Q: What does rVV10 give for SnPtS$_2$Se$_2$ (space group P-3m1, No. 164)?
A: The B$_0$ is 44 GPa.

Q: What does DFT (PBEsol) give for ordered PbSnSeS$_{0.5}$Te$_{0.5}$ (space group Cm, No. 8)?
A: The minimum optical phonon frequency ω$_{min}$ at the Γ point (imaginary modes negative) is 30.90 cm-1.

Task: estimate the r2SCAN meta-GGA result for ordered Sn$_{0.4}$Ge$_{0.6}$S$_{0.4}$Te$_{0.6}$ (space group Cm, No. 8) (uniaxial strain ∥ [100]: -0.5%).
Answer: volume 27.3 Å³ per atom

Task: estimate the rev-vdW-DF2 result for MoPt2-type WPt$_2$.
Answer: volume 15.3 Å³ per atom

Q: What does HSE06 hybrid DFT give for Ag$_2$SiTeO$_6$ (space group R3, No. 146)?
A: The theoretical band gap E$_g$ is 2.43 eV.

Task: estimate the r2SCAN meta-GGA result for ordered Hg$_{0.25}$Zn$_{0.75}$S$_{0.75}$Te$_{0.25}$ (space group P3m1, No. 156).
Answer: volume 23.0 Å³ per atom

Q: What does WC give for ilmenite-type MgGeO3 (space group R-3) (-3% uniaxial strain along [0001], other dimensions held)?
A: The E$_{strained}$ − E$_{unstrained}$ is 7.852 meV per atom and the uniaxial normal stress (compression negative) is -8.532 GPa.

Task: estimate the r²SCAN+SOC result for LaFeGe (space group I4$_1$md, No. 109) (remark: not the ground state).
Answer: total magnetic moment per atom 0.91 μ_B/atom

Q: What does SevenNet-l3i5 (machine-learned potential) give for BaHBrCl (space group Pm, No. 6) (remark: without LO-TO splitting)?
A: The top zone-centre optical mode is 4383 cm-1.

Task: estimate the PET-MAD-S 1.6 (machine-learned potential) result for B$_3$PAsSb (space group Imm2, No. 44).
Answer: formation energy per atom -0.01 eV/atom

Task: estimate the DFT-LDA result for AgAl$_3$ (space group P2/c, No. 13).
Answer: density of states N(E) averaged over approximately E$_F$ ± 0.2 eV 0.336 states/eV per atom

Q: What does HSE06 hybrid DFT give for LaAgSSe (space group R-3m, No. 166)?
A: The electron effective mass is 0.43 m_0.

Task: estimate the DFT (PBEsol) result for BaPtS (space group P6$_3$/mmc, No. 194).
Answer: volume 22.9 Å³ per atom

Task: estimate the LAK result for CoPtSi$_4$ (space group P4/mmm, No. 123) (under 3 GPa).
Answer: volume 14.0 Å³ per atom

Task: estimate the HSE06 hybrid DFT result for CuAu-ordered Ga$_{0.5}$Al$_{0.5}$As (space group P-4m2, No. 115) (under 4 GPa).
Answer: volume 21.8 Å³ per atom

Q: What does rev-vdW-DF2 give for Ga$_3$AlBAs$_5$ (space group Imm2, No. 44)?
A: The volume is 21.6 Å³ per atom.

Task: estimate the r2SCAN meta-GGA result for Ag2SiO3 (space group P21/c).
Answer: electron effective mass 0.54 m_0

Q: What does BLYP give for Zr$_4$PdAu (space group P4/mmm, No. 123)?
A: The theoretical band gap E$_g$ is 0.00 eV.

Task: estimate the SG4 result for Sc$_2$GeTe (space group R3m, No. 160).
Answer: formation energy per atom -1.01 eV/atom

Task: estimate the r²SCAN+D3(BJ) result for RuOI$_2$ (space group Immm, No. 71).
Answer: density of states N(E) averaged over approximately E$_F$ ± 0.2 eV 0.453 states/eV per atom and Fermi-surface average of v$_F$ 5.373 10⁵ m/s

Q: What does DFT (PBEsol) give for Ag$_2$CdSnSe$_2$Te$_2$ (space group Fmm2, No. 42)?
A: The formation energy per atom is -0.21 eV/atom.

Task: estimate the HSE06 hybrid DFT result for AuNO$_3$ (space group R-3c, No. 167).
Answer: theoretical E$_g$^dir 1.660 eV

Q: What does r²SCAN+rVV10 give for CaCuRuGe$_2$ (space group I-4m2, No. 119)?
A: The density of states N(E) averaged over approximately E$_F$ ± 0.2 eV is 0.546 states/eV per atom.

Q: What does HSE06 hybrid DFT give for Rb2HgGeSe4 (space group I-42m)?
A: The crystallographic density D$_x$ is 5.132 g/cm3, the average nearest-neighbour interatomic distance is 2.703 Å, the lattice constant a is 8.382 Å, the lattice parameter c is 6.999 Å and the mean Rb-site bond distance (CN = 14) is 3.769 Å.